Nb2RuAl3 in P63/mmc / r2SCAN / elastic stiffness c44: 114.3 GPa / VRH Poisson's ratio: 0.265 / isotropic aggregate VP: 6.881 km/s / polycrystalline transverse sound velocity: 3.893 km/s / elastic Debye temperature θD: 517.5 K
Zr2N in P-3m1 / PET-OMAD-S (machine-learned potential) / elastic stiffness c44: 55.90 GPa / VRH Poisson's ratio: 0.279 / isotropic aggregate VP: 5.934 km/s / polycrystalline transverse sound velocity: 3.286 km/s / elastic Debye temperature θD: 433.1 K
Sr4Sb2O in I4mm / MACE-MPA-0 (machine-learned potential) (remark: doubtful) / elastic stiffness c44: 22.06 GPa / VRH Poisson's ratio: 0.234 / isotropic aggregate VP: 4.049 km/s / polycrystalline transverse sound velocity: 2.386 km/s / elastic Debye temperature θD: 250.7 K
Hf2PdP2 in P63/mmc / MACE-MPA-0 (machine-learned potential) / elastic stiffness c44: 87.86 GPa / VRH Poisson's ratio: 0.375 / isotropic aggregate VP: 4.905 km/s / polycrystalline transverse sound velocity: 2.196 km/s / elastic Debye temperature θD: 287.7 K
Y4Sb3Bi in I4/mmm / MACE-MPA-0 (machine-learned potential) / elastic stiffness c44: 23.43 GPa / frequency of the highest optical mode at Γ in the computed cell: 163.1 cm^-1 / VRH Poisson's ratio: 0.249 / isotropic aggregate VP: 4.025 km/s / polycrystalline transverse sound velocity: 2.327 km/s / elastic Debye temperature θD: 246.0 K
RbLiSnBr6 in P312 / SevenNet-l3i5+D3(BJ) (machine-learned potential) / elastic stiffness c44: 6.03 GPa / frequency of the highest optical mode at Γ in the computed cell: 256.6 cm^-1 / VRH Poisson's ratio: 0.373 / isotropic aggregate VP: 2.179 km/s / polycrystalline transverse sound velocity: 0.981 km/s / elastic Debye temperature θD: 102.1 K
Al2SnSe in I-42d / PBEsol / elastic stiffness c44: 31.16 GPa / frequency of the highest optical mode at Γ in the computed cell: 335.9 cm^-1 / VRH Poisson's ratio: 0.294 / isotropic aggregate VP: 4.602 km/s / polycrystalline transverse sound velocity: 2.484 km/s / elastic Debye temperature θD: 276.3 K
Pb4CdS3Se2 in I4mm / PBEsol / elastic stiffness c44: 13.54 GPa / VRH Poisson's ratio: 0.295 / isotropic aggregate VP: 3.459 km/s / polycrystalline transverse sound velocity: 1.864 km/s / elastic Debye temperature θD: 210.1 K
SrGe2P2 in R-3m / rVV10 / elastic stiffness c44: 40.11 GPa / VRH Poisson's ratio: 0.201
CdInPSe in R3m / r2SCAN / elastic stiffness c44: 20.50 GPa / VRH Poisson's ratio: 0.322 / isotropic aggregate VP: 4.235 km/s / polycrystalline transverse sound velocity: 2.170 km/s / elastic Debye temperature θD: 241.0 K
AgCu2Al4 in I4mm / EAM (force field) / elastic stiffness c44: 49.26 GPa / VRH Poisson's ratio: 0.347 / isotropic aggregate VP: 5.428 km/s / polycrystalline transverse sound velocity: 2.626 km/s / elastic Debye temperature θD: 352.8 K
ordered Sn0.2Ge0.8S0.8Te0.2 in R3m / PET-OMAD-S (machine-learned potential) / elastic stiffness c44: 35.72 GPa / VRH Poisson's ratio: 0.280 / isotropic aggregate VP: 3.794 km/s / polycrystalline transverse sound velocity: 2.099 km/s / elastic Debye temperature θD: 250.2 K
Ir5Co in P-62m / MACE-MPA-0 (machine-learned potential) (remark: not the ground state) / elastic stiffness c44: 126.7 GPa / VRH Poisson's ratio: 0.302 / isotropic aggregate VP: 5.229 km/s / polycrystalline transverse sound velocity: 2.786 km/s / elastic Debye temperature θD: 385.1 K
Ti5Co in P63/mmc / SevenNet-l3i5 (machine-learned potential) / elastic stiffness c44: 19.29 GPa / VRH Poisson's ratio: 0.392 / isotropic aggregate VP: 5.472 km/s / polycrystalline transverse sound velocity: 2.306 km/s / elastic Debye temperature θD: 305.8 K
Co2Ni3Cu in P-3m1 / MACE-MPA-0 (machine-learned potential) / elastic stiffness c44: 79.80 GPa / VRH Poisson's ratio: 0.291 / isotropic aggregate VP: 5.878 km/s / polycrystalline transverse sound velocity: 3.192 km/s / elastic Debye temperature θD: 474.9 K
RhNi4Cu15 in P4/mmm / MACE-MPA-0 (machine-learned potential) / elastic stiffness c44: 92.92 GPa / VRH Poisson's ratio: 0.329
Mg2AgGaSe4 in I-42m / PET-OMat-S (machine-learned potential) / elastic stiffness c44: 22.28 GPa / VRH Poisson's ratio: 0.350 / isotropic aggregate VP: 3.966 km/s / polycrystalline transverse sound velocity: 1.907 km/s / elastic Debye temperature θD: 214.5 K
chalcopyrite-type ZnGeP2 / HSE12s / elastic stiffness c44: 70.43 GPa / VRH Poisson's ratio: 0.234 / isotropic aggregate VP: 6.177 km/s / polycrystalline transverse sound velocity: 3.640 km/s / elastic Debye temperature θD: 441.5 K [measured: Debye temperature 428 K (tetragonal, single crystal)]
PtCu6 in I4/mmm / MEAM (force field) (remark: doubtful: it relaxed to a cell whose proportions differ from the given one's by over 8%) / elastic stiffness c44: 82.34 GPa / VRH Poisson's ratio: 0.349 / isotropic aggregate VP: 4.501 km/s / polycrystalline transverse sound velocity: 2.166 km/s / elastic Debye temperature θD: 313.4 K
SrBiO3 in R-3 / MACE-MPA-0 (machine-learned potential) / elastic stiffness c44: 36.05 GPa / VRH Poisson's ratio: 0.329 / isotropic aggregate VP: 4.678 km/s / polycrystalline transverse sound velocity: 2.360 km/s / elastic Debye temperature θD: 311.3 K
Ti4CoSn in P4/mcc / PET-OMat-S (machine-learned potential) / elastic stiffness c44: 56.16 GPa / VRH Poisson's ratio: 0.354 / isotropic aggregate VP: 5.110 km/s / polycrystalline transverse sound velocity: 2.429 km/s / elastic Debye temperature θD: 315.2 K
BeAg2SiSe4 in I-4 / PET-OMat-S (machine-learned potential) / elastic stiffness c44: 22.41 GPa / VRH Poisson's ratio: 0.341
Hf4P5 in I4/m / PET-MAD-S 1.6 (machine-learned potential) / elastic stiffness c44: 55.01 GPa / frequency of the highest optical mode at Γ in the computed cell: 382.5 cm^-1 / VRH Poisson's ratio: 0.198 / isotropic aggregate VP: 5.060 km/s / polycrystalline transverse sound velocity: 3.104 km/s / elastic Debye temperature θD: 381.0 K
AgCu15Al4 in P4/mmm / PET-OMat-S (machine-learned potential) / elastic stiffness c44: 76.34 GPa / VRH Poisson's ratio: 0.340